First-principles data

At the r2SCAN meta-GGA level, La2Ir4ZnSb3 in P-4m2 shows an electrons per atom (filled shells, Zn 3d) of 10, a band centre from the Fermi level (filled shells, Zn 3d) of -7.36 eV, an electrons per atom (filled shells, Sb 5s) of 1.5, a band centre from the Fermi level (filled shells, Sb 5s) of -10.71 eV, an electrons per atom (filled shells, Sb 5p) of 3.3 and a band centre from the Fermi level (filled shells, Sb 5p) of -4.47 eV.

According to r2SCAN+rVV10, La4PtPTe2 in P2/m has an energy of formation of -1.67 eV/atom.

At the r2SCAN meta-GGA level, ZrSb4O12 in I4/mmm shows a quadrupole coupling size (Sb) of 156 MHz and a highest NQR line (Sb) of 44.3 MHz.

At the r2SCAN+rVV10 level, CH9Cl2N5 in P21/c shows an electrons per atom (filled shells, C 2p) of 1.7, a band centre from the valence band top (filled shells, C 2p) of -6.33 eV, an electrons per atom (filled shells, H 1s) of 0.5, a band centre from the valence band top (filled shells, H 1s) of -7.24 eV, an electrons per atom (filled shells, N 2p) of 3.8 and a band centre from the valence band top (filled shells, N 2p) of -5.62 eV.

According to r2SCAN meta-GGA, Ca3Nd2PuN6 in C2/m has an electron density of states mass of 5.9 m_e, an effective density of conduction states at 300 K of 3.6e+20 per cm³, a distance to the next conduction band of its spin of 0.05 eV, a distance to the conduction bottom of the other spin of 0.50 eV, a hole mass of 1.5 m_e and a hole density of states mass of 1.4 m_e.

According to r2SCAN meta-GGA, ThCoBN in P4/nmm has a mean Bader charge (Th) of 2.06 e, a mean Bader charge (Co) of -0.26 e, a mean Bader charge (B) of 0.22 e and a mean Bader charge (N) of -2.02 e.

According to r2SCAN+U, AlTaW2O8 in P2/c has a distance to the next valence band of its spin of 0.00 eV.

According to r2SCAN meta-GGA, LiAcRuH6 in P-6m2 has a distance to the next valence band of 0.89 eV.

According to r2SCAN meta-GGA, TaNb4Pt in P21/m has a volume of 17.4 Å³/atom.

At the r2SCAN+rVV10 level, platinum sesquisulfide (Pt2S3) in R-3m shows an elastic constant (C11) of 203 GPa, an elastic constant (C12) of 69.0 GPa, an elastic constant (C13) of 32.2 GPa, an elastic constant (C33) of 40.9 GPa, an elastic constant (C44) of 31.7 GPa and an elastic constant (C14) of 16.1 GPa.

At the r2SCAN meta-GGA level, M'-gadolinium tantalate shows an elastic constant (C44) of 67.6 GPa, an elastic constant (C55) of 74.5 GPa, an elastic constant (C66) of 72.8 GPa, an elastic constant (C15) of 18.0 GPa, an elastic constant (C25) of -10.6 GPa and an elastic constant (C35) of 11.9 GPa.

At the r2SCAN meta-GGA level, Fr2Cd2O3 in C2/m shows a calculated least direct gap of 1.20 eV, a calculated band gap with spin-orbit coupling of 1.19 eV and a calculated least direct gap with spin-orbit coupling of 1.19 eV.

At the r2SCAN meta-GGA level, MnInTiSe3 in P21/m shows a calculated band gap of 0.33 eV.

According to r2SCAN+rVV10 shifted to the HSE06 gap, K4BaP2S8 in Ibam has a refractive index at 589 nm (along a) of 2.07, a refractive index at 589 nm (along b) of 2.10 and a refractive index at 589 nm (along c) of 2.05.

Experimentally, ZnS (wurtzite, P63mc) has a hole mass of 1.4 m_e (along c, top valence band (Γ9), approximate). Experimentally, ZnS (α, P63mc) has a hole mass of 0.5 m_e (in the basal plane). According to r2SCAN meta-GGA, zinc sulfide (ZnS) in P3m1 has a hole mass (in the ab plane) of 1.1 m_e and a hole mass (along c) of 2.8 m_e.

At the r2SCAN+U level, PbCu2F6 in C2/m shows a calculated band gap of 2.67 eV.